Simulation summary

At the r2SCAN+rVV10//rev-vdW-DF2 level, CHC(O)CF(O)O* dissociation into CHCO* and OCFO* on Cu(111) (remark: the same calculation in rev-vdW-DF2 missed its lab check) shows an activation barrier from the adsorbed reactant of 0.51 eV. According to r2SCAN on r2SCAN+rVV10 geometries, Mg dopant on the Ga sublattice at the (21-30)-plane 180° domain wall in wurtzite GaN (kinked IDB*, kink spacing 2½ cells, migrating by kink motion, charge state -1, one defect per 87 Å² of wall) (remark: not checked against measurements; uncorrected for its images' field, which can attract the wall) has a binding energy to the wall (positive if they attract) of 0.082 eV and a size of its energy difference between the two domains of 0.000 eV. According to ωB97M-V/C-PCM//B3LYP-D4, the aqueous cleavage of the Si-O bond of Si(OSiH3)2(CH3)-OSiH3 (a cluster model of a low-k organosilicate) by NH2OH (by its O) (3 further explicit waters, etchant at 1 mol/L, associative path) (remark: this method missed its lab check) has a Gibbs energy barrier at 25 °C (largest rise from the reactants or any minimum reached first) of 101.6 kJ/mol and a log10 of the Eyring rate per bond in s⁻¹ (25 °C, 1 mol/L of etchant) of -5.0. At the ωB97X-D3(BJ) level, gaseous Ir(OAc)⁺ (doublet, cation of: (acetato)iridium) shows a Ir-O distance (center to ligand) of 1.980 Å and a O-Ir-O angle of 65 degrees. At the HSE06+rVV10 on r2SCAN+rVV10 geometries level, a single Na adatom on free-standing pristine monolayer 1H-MoS2 under 6% biaxial tensile strain (remark: the same calculation in r2SCAN+rVV10 missed its lab check) shows a binding energy (at its deepest site, against the free atom, positive if bound) of 2.55 eV and an energy relative to the free atom (at the transition state for passing through) of 1.27 eV. According to RPBE, Nb at the Ti position (Nb_{Ti}) in rock salt titanium nitride in #225 (remark: not checked against measurements) has an isotropic principal value of the elastic dipole (positive if it expands the crystal) of 4.4 eV. According to r2SCAN+rVV10, HfO2, polar orthorhombic Pca21 structure, O sublattice 6.25% vacant with no charge compensation (variable-cell relaxation to zero stress, Hf32O60 supercell) has a volume per cation site of 32.79 Å³ and a mean polar displacement of the anions from their fluorite sites of 0.318 Å. According to harmonic transition-state theory on optB88-vdW//rev-vdW-DF2, the reaction SiH4* + Cl* → SiH3* + HCl* on Ru/Si-terminated CsCl-type RuSi(110) (remark: the same calculation in rev-vdW-DF2 missed its lab check on barriers; no saddle was found on the path) has a log10 of the forward rate constant in s⁻¹ (200 °C, per site at unit coverages) of 6.5, a log10 of the forward rate constant in s⁻¹ (300 °C, per site at unit coverages) of 7.9, a log10 of the forward rate constant in s⁻¹ (400 °C, per site at unit coverages) of 8.9 and a log10 of the backward rate constant in s⁻¹ (300 °C, per site at unit coverages) of 13.1. At the ωB97M-V/SMD//B3LYP-D4 with 12 explicit outer waters level, the aqueous half-reaction [VO2(H2O)4]⁺ + e⁻ ⇌ [VO(OH)2(H2O)2] + H2O (remark: the method's mean absolute error on like measurements is 0.19 V) shows a standard reduction potential vs SHE of 0.86 V. According to r2SCAN-D4//ωB97X-D3(BJ), the gas-phase dissociative ionization e⁻ + SiMe3(NHSiMe3) → SiMe3⁺ + NHSiMe3 + 2 e⁻ (remark: not checked against measurements) has a thermochemical threshold energy at 0 K of 10.92 eV. At the r2SCAN-D4//ωB97X-D3(BJ) level, RuH(CO)3 → RuH(CO)2 + CO (gas phase) (remark: not checked against measurements) shows a bond dissociation energy at 0 K of 1.82 eV. At the RPBE//r2SCAN+rVV10 level, the etch step (*O)2SiF2 + SF4(g) → (*O)SiF3 + *OSF3 (SF4 breaking the Si-O back bond) on α-quartz SiO2(0001) with a silanol number of 9.7 OH/nm² (all geminal) (lateral cell size: 1.44 nm²) (remark: not checked against measurements) shows an adsorption energy before reaction (negative if bound) of -0.09 eV, a reaction energy (from the separated reactants to the product) of 2.80 eV and a reaction energy (from the separated reactants to the product, at the best site found) of 2.80 eV.